Computed values

compound & space group & theory & 5d-projected local density of states at the Fermi level per eV per lanthanum atom & 4f-projected local density of states at the Fermi level per eV per lanthanum atom & 3d-projected local density of states at the Fermi level per eV per cobalt atom & 5d-projected local density of states at the Fermi level per eV per iridium atom & 4s-projected local density of states at the Fermi level per eV per arsenic atom & 4p-projected local density of states at the Fermi level per eV per arsenic atom \\
\hline
La2Co3IrAs4 & P-4m2 & r²SCAN & 0.45 & 0.084 & 0.64 & 0.45 & 0.020 & 0.22 \\